Computed values

(100)-oriented Si$_{0.5}$Ge$_{0.5}$ in the 2×1 dimer reconstruction with one chemisorbed Cl at every dimer atom, Si atom (in SiH3; bonded to 3 H, and to Cl of the surface) of reacted Si2H6 (split into ClH3Si (with Cl from the slab, with no bond to the surface) and SiH3 (on Ge)), coverage 0.82 per nm² | r2SCAN ΔSCF on r2SCAN+rVV10 geometries (remark: not checked against measurements; one random arrangement of the alloy; other products may be lower) | ΔE$_B$(Si 2p3/2) relative to Si coordinated by 3 H and one Si in Si$_2$H$_6$ gas: 0.29 eV | initial-state Si 2p3/2 binding energy shift with respect to Si bound to 3 H and another Si in gaseous Si$_2$H$_6$: 1.27 eV | final-state contribution to the Si 2p3/2 core-level shift relative to Si bonded to 3 H and Si in gas-phase Si$_2$H$_6$: -0.98 eV
α-cristobalite SiO$_2$(101) with 4.9 Q³ silanols/nm², Si atom (in C4H12NOSi; bonded to H, O and N, and to O of the surface) of the adsorbed product of the step O-SiH2(NHtBu)* + OH → O-SiH(NHtBu)(OH)* + H (earlier: SiH2(NHtBu)2 binds at O-H and loses NHtBu as tBuNH2), coverage 0.61 per nm² | r2SCAN ΔSCF on r2SCAN+rVV10 geometries (remark: not checked against measurements; the product may have lower forms) | core-level Si 2p3/2 binding-energy shift (relative to Si bonded to 2 H and 2 N in gaseous SiH2(NHtBu)2): 1.42 eV | initial-state part of the Si 2p3/2 shift (relative to Si bonded to 2 H and 2 N in gaseous SiH2(NHtBu)2): 1.74 eV | final-state (screening) part of the Si 2p3/2 shift (relative to Si bonded to 2 H and 2 N in gaseous SiH2(NHtBu)2): -0.32 eV
clean monoclinic ZrO$_2$($\bar{1}$11) surface, Si atom (in C2H6ClSi; bonded to 2 C and Cl, and to O of the surface) of reacted SiMe2Cl2 (split into C2H6ClSi (on O and Zr) and Cl (on Zr)), coverage 0.75 per nm² | r2SCAN ΔSCF on r2SCAN+rVV10 geometries (remark: not checked against measurements; other products may be lower) | core-level Si 2p3/2 binding-energy shift (relative to Si bonded to 2 C and 2 Cl in gaseous SiMe2Cl2): -1.07 eV | initial-state part of the Si 2p3/2 shift (relative to Si bonded to 2 C and 2 Cl in gaseous SiMe2Cl2): -0.01 eV | final-state (screening) part of the Si 2p3/2 shift (relative to Si bonded to 2 C and 2 Cl in gaseous SiMe2Cl2): -1.06 eV